Simulation summary

r²SCAN+rVV10 run on a free-standing (001) film of 4 cation layers cut from θ (C2/m) Al2O3, indexed on a 11.8 × 2.9 × 5.6 Å cell, bare (remark: not checked against measurements; it may have no barrier to the lower form; only metastable) finished: distance between cation planes 1 and 2, counting inward from the surface (average of top and bottom faces) = 2.690 angstrom, distance between cation planes 2 and 3, counting inward from the surface (average of top and bottom faces) = 2.829 angstrom
r²SCAN+rVV10 run on free-standing (111) slab of monoclinic (P21/c) Hf₀.₅Zr₀.₅O₂ with 5 cation layers, alternate-plane Hf/Zr ordering, ε_biaxial = -3%, bare surfaces (remark: not checked against measurements) finished: distance between cation planes 1 and 2, counting from the side with the higher vacuum potential = 2.892 angstrom, distance between cation planes 2 and 3, counting from the side with the higher vacuum potential = 2.925 angstrom, distance between cation planes 3 and 4, counting from the side with the higher vacuum potential = 2.922 angstrom, distance between cation planes 4 and 5, counting from the side with the higher vacuum potential = 2.895 angstrom